Simulation summary

amorphous Y2O3 on monolayer MoSe2 by r²SCAN with hybrid band edges (remark: a learned potential made the glass; this method failed its lab check) => conduction band offset (Y2O3 minus MoSe2) 2.875 eV, valence band offset (barrier for holes from MoSe2 into Y2O3) 0.791 eV
monoclinic ZrO2 (11-1) on tetragonal HgCdTe2 (001) [zincblende (100)] by r²SCAN+rVV10 with HSE06 band edges => valence band discontinuity ΔE_v (positive if higher in ZrO2) -2.96 eV, conduction band discontinuity ΔE_c (positive if higher in ZrO2) 1.81 eV
orthorhombic SrSn (010) grown on rhombohedral Ba3As2O8 (0001) by r²SCAN+rVV10 => minimum distance across the interface d_min 2.63 Å, dipole-induced potential shift at the interface 1.96 eV
film of Y3Zn on amorphous ZrO2 by r²SCAN (remark: a learned potential made the glass) => metal work function after separation from the dielectric 3.103 eV
hexagonal La (0001) grown on cubic LaN (100) by r²SCAN+rVV10 => minimum distance across the interface d_min 2.35 Å, dipole-induced potential shift at the interface 1.17 eV
stannite Ag2ZnSnS4 (103) contacted by CrB-type TaB (001) by r²SCAN+rVV10 with HSE06 band edges (remark: this method failed a lab check: a barrier's change between two metals on one substrate) => n-SBH 0.89 eV, p-SBH 0.44 eV
tetragonal TaO2 (100) grown on orthorhombic Si2CN4 (100) by r²SCAN+rVV10 (remark: this method failed a lab check: work of separation) => work of separation per unit area 1.46 J/m²
LaRu2/ZnS (110) stack by r²SCAN with HSE06 band edges (remark: this method failed its lab check) => n-SBH 0.95 eV, p-SBH 2.41 eV
P-4m2 HgCdTe2(100) [zincblende (110)] on P-4m2 InGaSb2(100) [zincblende (110)], fit 3 by r²SCAN+rVV10 with HSE06 band edges (remark: not checked against measurements) => valence band discontinuity ΔE_v (positive if higher in HgCdTe2) -0.57 eV, conduction band discontinuity ΔE_c (positive if higher in HgCdTe2) -0.25 eV
amorphous Ti0.7Sr0.3O1.24N0.31/4H-SiC insulator-semiconductor interface by dielectric-dependent PBE0 (remark: a learned potential made the glass) => computed electronic band gap of the insulating layer 4.259 eV
1L-WS2/1L-GaSe by r²SCAN+rVV10 with HSE06 band edges (remark: this method failed a lab check: barrier for holes) => valence band discontinuity ΔE_v (positive if higher in GaSe) -0.504 eV
tetragonal MgF2 (101) grown on tetragonal BaMoO4 (101) by r²SCAN+rVV10 => work of separation per unit area 0.61 J/m², minimum distance across the interface d_min 2.13 Å, dipole-induced potential shift at the interface 2.38 eV
Tl (0001) deposited on Ti-terminated PbTiO3 (100) (tetragonal perovskite type) by r²SCAN+rVV10 (remark: this method failed a lab check: a work of adhesion's change between two substrates) => interface separation energy 0.63 J/m², W_ad (capped at 2γ_metal) 0.63 J/m², Young–Dupré contact angle 70 °
hexagonal Zr (10-11) grown on monoclinic Y2SiO5 (11-1) by r²SCAN+rVV10 => minimum distance across the interface d_min 2.02 Å, dipole-induced potential shift at the interface 2.09 eV
cubic VN (100) grown on c-BN (100) by r²SCAN+rVV10 (remark: this method failed a lab check: work of separation) => work of separation per unit area 1.50 J/m²
F as an interstitial at the interface of In0.5Ga0.5P on GaAs(001), 0.78×10¹⁴ per cm² by r²SCAN => E(solute at interface) − E(solute in bulk GaAs) -0.27 eV, E(solute at interface) − E(solute in bulk In0.5Ga0.5P) -0.19 eV
Zr5Si3/GaSb (100) stack by r²SCAN => interfacial energy γ 0.42 J/m²
P63/mmc Ti2InN(0001) on Pnma SrCO3(001) by r²SCAN+rVV10 with HSE06 band edges (remark: this method failed a lab check: a barrier's change between two metals on one substrate) => n-SBH 1.09 eV, p-SBH 5.31 eV
cubic SrHg (111) grown on hexagonal Ti2AlC (0001) by r²SCAN+rVV10 => work of separation per unit area 2.32 J/m², minimum distance across the interface d_min 2.74 Å, Φ(SrHg) − Φ(Ti2AlC) -1.73 eV
monoclinic BaBiO3 (001) grown on cubic Rb2Te (111) by r²SCAN+rVV10 => work of separation per unit area 0.75 J/m², minimum distance across the interface d_min 2.73 Å, dipole-induced potential shift at the interface 0.64 eV
P4mm BaTiO3(110) on R-3m Ge4As2Te7(0001) by r²SCAN+rVV10 => work of separation per unit area 0.34 J/m², minimum distance across the interface d_min 2.87 Å, dipole-induced potential shift at the interface -0.15 eV
film of crystalline NbPd on amorphous ZrO2, interfacial oxygen 2 nm⁻² by r²SCAN (remark: a learned potential made the glass) => metal work function after separation from the dielectric 4.997 eV, unrelaxed work of separation 3.469 J/m²
W/c-BN (001) stack by r²SCAN with HSE06 band edges (remark: this method failed its lab check) => n-SBH 3.20 eV, p-SBH 2.58 eV
C2/m As2Te3(100) on P4/nmm BaHfN2(001) by r²SCAN+rVV10 => work of separation per unit area 0.51 J/m², minimum distance across the interface d_min 2.04 Å, dipole-induced potential shift at the interface 2.24 eV
Ga_Si substitutional defect at the Si(111)-SiO2 interface, graded-interface model, 1.95×10¹⁴ cm⁻² by r²SCAN (remark: energies inside the insulator are largely the cost of charging the slab; an idealized interface; this method failed its lab check) => ΔE (interstitial in SiO2 interior minus main interface site) 1.77 eV
F-43m GaN(110) on Fm-3m ZrO2(111) by r²SCAN+rVV10 => work of separation per unit area 1.85 J/m², minimum distance across the interface d_min 1.88 Å, dipole-induced potential shift at the interface 0.27 eV
amorphous Nb0.7Si0.3O2.35 on GaN by r²SCAN with hybrid band edges (remark: a learned potential made the glass) => valence band offset (barrier for holes from GaN into Nb0.7Si0.3O2.35) 1.481 eV
NiAl(110) on BeO(11−20) (wurtzite structure) by r²SCAN+rVV10 => interfacial separation 2.30 Å
Hf5Ge3/InAs (100) stack by r²SCAN => interfacial energy γ -0.13 J/m²
orthorhombic Zr3N4 (100) contacted by monoclinic NbSb2 (10-1) by r²SCAN+rVV10 with HSE06 band edges (remark: this method failed a lab check: a barrier's change between two metals on one substrate) => n-SBH 0.12 eV, p-SBH 1.84 eV
Pnma ZrPtGe(100) on Pm-3m PbTiO3(100) by r²SCAN+rVV10 with HSE06 band edges (remark: this method failed a lab check: a barrier's change between two metals on one substrate) => n-SBH 0.13 eV, p-SBH 2.57 eV
film of largely disordered BaTi on amorphous HfO2 by r²SCAN with HSE06 band edges (remark: a learned potential made the glass; doubtful) => p-SBH 4.585 eV